- SiHBr3 adsorbed on Si-terminated hexagonal MoSi2(10-11): detailed balance with unit sticking on optB88-vdW//rev-vdW-DF2 (remark: the same calculation in rev-vdW-DF2 missed its lab check on binding energies) common logarithm of the desorption rate coefficient k$_{des}$ in s⁻¹ at 200 °C 10.7, common logarithm of the desorption rate coefficient k$_{des}$ in s⁻¹ at 300 °C 11.7, common logarithm of the desorption rate coefficient k$_{des}$ in s⁻¹ at 400 °C 12.3
- CH$_{3}$CH$_{2}$NHCH$_{3}$ on Ru(0001): detailed balance with unit sticking on rev-vdW-DF2 (remark: this method missed its lab check on binding energies) common logarithm of the desorption rate coefficient k$_{des}$ in s⁻¹ at 200 °C 3.0, common logarithm of the desorption rate coefficient k$_{des}$ in s⁻¹ at 300 °C 5.4, common logarithm of the desorption rate coefficient k$_{des}$ in s⁻¹ at 400 °C 7.2
- Al(C2H5)2Cl adsorbed on Al/Ir-terminated IrAl(110): detailed balance with unit sticking on rev-vdW-DF2 (remark: this method missed its lab check on binding energies) common logarithm of the desorption rate coefficient k$_{des}$ in s⁻¹ at 200 °C -2.8, common logarithm of the desorption rate coefficient k$_{des}$ in s⁻¹ at 300 °C 1.0, common logarithm of the desorption rate coefficient k$_{des}$ in s⁻¹ at 400 °C 3.6
- Co(acac)2 adsorbed on Si-terminated CoSi2(111), acac: acetylacetonate: detailed balance with unit sticking on optB88-vdW//rev-vdW-DF2 (remark: the same calculation in rev-vdW-DF2 missed its lab check on binding energies) common logarithm of the desorption rate coefficient k$_{des}$ in s⁻¹ at 200 °C 0.0, common logarithm of the desorption rate coefficient k$_{des}$ in s⁻¹ at 300 °C 3.7, common logarithm of the desorption rate coefficient k$_{des}$ in s⁻¹ at 400 °C 6.2
- BH$_{2}$Br on Mo(110): detailed balance with unit sticking on optB88-vdW//rev-vdW-DF2 (remark: the same calculation in rev-vdW-DF2 missed its lab check on binding energies; some starts fell apart, so it may be short-lived) common logarithm of the desorption rate coefficient k$_{des}$ in s⁻¹ at 200 °C -12.4, common logarithm of the desorption rate coefficient k$_{des}$ in s⁻¹ at 300 °C -7.3, common logarithm of the desorption rate coefficient k$_{des}$ in s⁻¹ at 400 °C -3.7
- SiCl(CH$_{3}$)$_{3}$ on Ir(111): detailed balance with unit sticking on r²SCAN+rVV10//rev-vdW-DF2 (remark: the same calculation in rev-vdW-DF2 missed its lab check on binding energies) common logarithm of the desorption rate coefficient k$_{des}$ in s⁻¹ at 200 °C 7.7, common logarithm of the desorption rate coefficient k$_{des}$ in s⁻¹ at 300 °C 9.1, common logarithm of the desorption rate coefficient k$_{des}$ in s⁻¹ at 400 °C 10.0
- surface-bound SiI$_{3}$CH$_{2}$CHCH$_{2}$ on PtSi (011) in the b < a < c axis setting, Si-terminated: detailed balance with unit sticking on rev-vdW-DF2 (remark: this method missed its lab check on binding energies) common logarithm of the desorption rate coefficient k$_{des}$ in s⁻¹ at 200 °C -0.8, common logarithm of the desorption rate coefficient k$_{des}$ in s⁻¹ at 300 °C 2.8, common logarithm of the desorption rate coefficient k$_{des}$ in s⁻¹ at 400 °C 5.3
- (CH$_{3}$)$_{3}$CNH$_{2}$ on Si-terminated Mo$_{3}$Si(110): detailed balance with unit sticking on optB88-vdW//rev-vdW-DF2 (remark: the same calculation in rev-vdW-DF2 missed its lab check on binding energies) common logarithm of the desorption rate coefficient k$_{des}$ in s⁻¹ at 200 °C 4.7, common logarithm of the desorption rate coefficient k$_{des}$ in s⁻¹ at 300 °C 6.9, common logarithm of the desorption rate coefficient k$_{des}$ in s⁻¹ at 400 °C 8.4
- CH$_{3}$OH* on Si-terminated TiSi$_{2}$(021) (C49 phase, cell with a < c < b): detailed balance with unit sticking on optB88-vdW//rev-vdW-DF2 (remark: the same calculation in rev-vdW-DF2 missed its lab check on binding energies) common logarithm of the desorption rate coefficient k$_{des}$ in s⁻¹ at 200 °C 11.0, common logarithm of the desorption rate coefficient k$_{des}$ in s⁻¹ at 300 °C 11.7, common logarithm of the desorption rate coefficient k$_{des}$ in s⁻¹ at 400 °C 12.3
- Al(CH$_{3}$)ClF on Al-terminated RuAl(100): detailed balance with unit sticking on rev-vdW-DF2 (remark: this method missed its lab check on binding energies) common logarithm of the desorption rate coefficient k$_{des}$ in s⁻¹ at 200 °C -5.7, common logarithm of the desorption rate coefficient k$_{des}$ in s⁻¹ at 300 °C -1.6, common logarithm of the desorption rate coefficient k$_{des}$ in s⁻¹ at 400 °C 1.3
- Al(N(CH$_{3}$)$_{2}$)2Br(ads) on aluminum-terminated γ-TiAl(110): detailed balance with unit sticking on rev-vdW-DF2 (remark: this method missed its lab check on binding energies) common logarithm of the desorption rate coefficient k$_{des}$ in s⁻¹ at 200 °C -9.8, common logarithm of the desorption rate coefficient k$_{des}$ in s⁻¹ at 300 °C -4.7, common logarithm of the desorption rate coefficient k$_{des}$ in s⁻¹ at 400 °C -1.1
- CH$_{3}$CHNCH$_{3}$ on the Al/Rh-terminated (110) surface of RhAl: detailed balance with unit sticking on rev-vdW-DF2 (remark: this method missed its lab check on binding energies) common logarithm of the desorption rate coefficient k$_{des}$ in s⁻¹ at 200 °C 6.8, common logarithm of the desorption rate coefficient k$_{des}$ in s⁻¹ at 300 °C 8.8, common logarithm of the desorption rate coefficient k$_{des}$ in s⁻¹ at 400 °C 10.1
- CHCCHCO on Rh(111): detailed balance with unit sticking on RPBE//rev-vdW-DF2 (remark: the same calculation in rev-vdW-DF2 missed its lab check on binding energies) common logarithm of the desorption rate coefficient k$_{des}$ in s⁻¹ at 200 °C -7.5, common logarithm of the desorption rate coefficient k$_{des}$ in s⁻¹ at 300 °C -2.7, common logarithm of the desorption rate coefficient k$_{des}$ in s⁻¹ at 400 °C 0.6
- CH$_{3}$N(CH$_{3}$)CHCHN(CH$_{3}$)CH$_{3}$ adsorbed on δ-Ni$_{2}$Si(100) (b < a < c setting) with Ni termination: detailed balance with unit sticking on rev-vdW-DF2 (remark: this method missed its lab check on binding energies) common logarithm of the desorption rate coefficient k$_{des}$ in s⁻¹ at 200 °C -6.1, common logarithm of the desorption rate coefficient k$_{des}$ in s⁻¹ at 300 °C -1.7, common logarithm of the desorption rate coefficient k$_{des}$ in s⁻¹ at 400 °C 1.3
- Co(CO)3(NO) adsorbed on Co(0001): detailed balance with unit sticking on rev-vdW-DF2 (remark: this method missed its lab check on binding energies; a ligand is bound by another atom than usual; some starts fell apart, so it may be short-lived) common logarithm of the desorption rate coefficient k$_{des}$ in s⁻¹ at 200 °C -11.3, common logarithm of the desorption rate coefficient k$_{des}$ in s⁻¹ at 300 °C -5.9, common logarithm of the desorption rate coefficient k$_{des}$ in s⁻¹ at 400 °C -2.2
- AlH$_{3}$(N(CH$_{3}$)$_{3}$)(ads) on Ni(111): detailed balance with unit sticking on optB88-vdW//rev-vdW-DF2 (remark: the same calculation in rev-vdW-DF2 missed its lab check on binding energies) common logarithm of the desorption rate coefficient k$_{des}$ in s⁻¹ at 200 °C -12.1, common logarithm of the desorption rate coefficient k$_{des}$ in s⁻¹ at 300 °C -7.1, common logarithm of the desorption rate coefficient k$_{des}$ in s⁻¹ at 400 °C -3.5
- c-C5H6/TiN(100) (N/Ti-terminated): detailed balance with unit sticking on r²SCAN+rVV10//rev-vdW-DF2 (remark: the same calculation in rev-vdW-DF2 missed its lab check on binding energies) common logarithm of the desorption rate coefficient k$_{des}$ in s⁻¹ at 200 °C 8.1, common logarithm of the desorption rate coefficient k$_{des}$ in s⁻¹ at 300 °C 9.5, common logarithm of the desorption rate coefficient k$_{des}$ in s⁻¹ at 400 °C 10.4
- AlH2(iPr-amd) adsorbed on Al/Ni-terminated NiAl(110), iPr-amd: N,N'-diisopropylacetamidinate: detailed balance with unit sticking on r²SCAN+rVV10//rev-vdW-DF2 (remark: the same calculation in rev-vdW-DF2 missed its lab check on binding energies) common logarithm of the desorption rate coefficient k$_{des}$ in s⁻¹ at 200 °C -10.1, common logarithm of the desorption rate coefficient k$_{des}$ in s⁻¹ at 300 °C -5.2, common logarithm of the desorption rate coefficient k$_{des}$ in s⁻¹ at 400 °C -1.8
- Ni(CH2CHCH2)Cp adsorbed on Ni/Si-terminated NiSi(010) (axes b < a < c): detailed balance with unit sticking on RPBE//rev-vdW-DF2 (remark: the same calculation in rev-vdW-DF2 missed its lab check on binding energies) common logarithm of the desorption rate coefficient k$_{des}$ in s⁻¹ at 200 °C 11.8, common logarithm of the desorption rate coefficient k$_{des}$ in s⁻¹ at 300 °C 12.9, common logarithm of the desorption rate coefficient k$_{des}$ in s⁻¹ at 400 °C 13.6
- AlI3 adsorbed on Al-terminated Al3Ta(110): detailed balance with unit sticking on r²SCAN+rVV10//rev-vdW-DF2 (remark: the same calculation in rev-vdW-DF2 missed its lab check on binding energies) common logarithm of the desorption rate coefficient k$_{des}$ in s⁻¹ at 200 °C -11.3, common logarithm of the desorption rate coefficient k$_{des}$ in s⁻¹ at 300 °C -6.4, common logarithm of the desorption rate coefficient k$_{des}$ in s⁻¹ at 400 °C -3.0
- SiH$_{3}$I on Si-terminated NbSi$_{2}$(10-12): detailed balance with unit sticking on r²SCAN+rVV10//rev-vdW-DF2 (remark: the same calculation in rev-vdW-DF2 missed its lab check on binding energies; some starts fell apart, so it may be short-lived) common logarithm of the desorption rate coefficient k$_{des}$ in s⁻¹ at 200 °C 10.6, common logarithm of the desorption rate coefficient k$_{des}$ in s⁻¹ at 300 °C 11.4, common logarithm of the desorption rate coefficient k$_{des}$ in s⁻¹ at 400 °C 11.9
- Al(CH$_{3}$CH(CH$_{2}$)CH$_{3}$)I2 adsorbed at the (110) face of Al$_{3}$Ti with Al termination: detailed balance with unit sticking on r²SCAN+rVV10//rev-vdW-DF2 (remark: the same calculation in rev-vdW-DF2 missed its lab check on binding energies; an adsorbate has partly split; some starts fell apart, so it may be short-lived) common logarithm of the desorption rate coefficient k$_{des}$ in s⁻¹ at 200 °C -4.7, common logarithm of the desorption rate coefficient k$_{des}$ in s⁻¹ at 300 °C -0.8, common logarithm of the desorption rate coefficient k$_{des}$ in s⁻¹ at 400 °C 2.0
- CH$_{3}$Cl on the Si/Ti-terminated (0001) surface of Ti$_{5}$Si$_{3}$: detailed balance with unit sticking on r²SCAN+rVV10//rev-vdW-DF2 (remark: the same calculation in rev-vdW-DF2 missed its lab check on binding energies; run without spin, with rev-vdW-DF2's change with spin added; the program warned about an electronic state; some starts fell apart, so it may be short-lived) common logarithm of the desorption rate coefficient k$_{des}$ in s⁻¹ at 200 °C 7.2, common logarithm of the desorption rate coefficient k$_{des}$ in s⁻¹ at 300 °C 8.5, common logarithm of the desorption rate coefficient k$_{des}$ in s⁻¹ at 400 °C 9.4
- SiH$_{3}$Br on Si-terminated TaSi$_{2}$(10-12): detailed balance with unit sticking on rev-vdW-DF2 (remark: this method missed its lab check on binding energies) common logarithm of the desorption rate coefficient k$_{des}$ in s⁻¹ at 200 °C 12.0, common logarithm of the desorption rate coefficient k$_{des}$ in s⁻¹ at 300 °C 12.5, common logarithm of the desorption rate coefficient k$_{des}$ in s⁻¹ at 400 °C 12.8
- SiCl$_{2}$ adspecies on the Si termination of tetragonal WSi$_{2}$(112): detailed balance with unit sticking on RPBE//rev-vdW-DF2 (remark: the same calculation in rev-vdW-DF2 missed its lab check on binding energies) common logarithm of the desorption rate coefficient k$_{des}$ in s⁻¹ at 200 °C 2.4, common logarithm of the desorption rate coefficient k$_{des}$ in s⁻¹ at 300 °C 4.9, common logarithm of the desorption rate coefficient k$_{des}$ in s⁻¹ at 400 °C 6.7
- CH3CH2CH2CH3 adsorbed on Si-terminated ZrSi2(021) (axes c < a < b): detailed balance with unit sticking on optB88-vdW//rev-vdW-DF2 (remark: the same calculation in rev-vdW-DF2 missed its lab check on binding energies) common logarithm of the desorption rate coefficient k$_{des}$ in s⁻¹ at 200 °C 11.0, common logarithm of the desorption rate coefficient k$_{des}$ in s⁻¹ at 300 °C 11.7, common logarithm of the desorption rate coefficient k$_{des}$ in s⁻¹ at 400 °C 12.1
- CF$_{4}$ on Cu(111): detailed balance with unit sticking on r²SCAN+rVV10//rev-vdW-DF2 (remark: the same calculation in rev-vdW-DF2 missed its lab check on binding energies) common logarithm of the desorption rate coefficient k$_{des}$ in s⁻¹ at 200 °C 12.9, common logarithm of the desorption rate coefficient k$_{des}$ in s⁻¹ at 300 °C 13.1, common logarithm of the desorption rate coefficient k$_{des}$ in s⁻¹ at 400 °C 13.2